Calculated properties

formula & symmetry & system & measured & method & remark & result \\
\hline
PbMoO4 & I41/amd & - & PbMoO4 (I41/a): bulk modulus = 72 GPa & r²SCAN & - & B_0 70 GPa \\
Zr4Ag3Pd5Sn4 & P-43m & - & - & HSE06 & - & computed band gap 0.00 eV \\
Mn2PbCl6 & P-31m, #162 & [0001] axis strained by +2%, remaining dimensions unchanged & - & GGA-PBEsol & - & mean distance to the closest neighbouring atom 2.547 Å; minimum first-shell distance around Mn 2.502 Å; distance from manganese to the furthest atom in its first coordination sphere 2.502 Å \\
Sc2GeTe & P-3m1 & - & - & BEEF-vdW & doubtful: it includes the strain energy of another functional's geometry & configurational energy (P63/mmc ordering taken as zero) 138.7 meV atom⁻¹ \\
AuSrO2 & Cmmm, #65 & - & - & SevenNet-0 (machine-learned potential) & - & enthalpy of formation -1.50 eV atom⁻¹ \\
RuCaSrH6 & F-43m, #216 & - & - & GGA-PBEsol & doubtful & directionally averaged hole effective mass (harmonic mean) 8.634 mₑ \\
MoTaV4Zr2Ge4 & I4mm, #107 & - & - & GGA-PBEsol & - & lowest optical phonon frequency at Γ (imaginary shown as negative) 101.0 cm^-1 \\
Cs2KYBr6 & P4/mmm & P4/mmm order with 67% unlike pairs & - & HSE06 & - & computed band gap 4.76 eV \\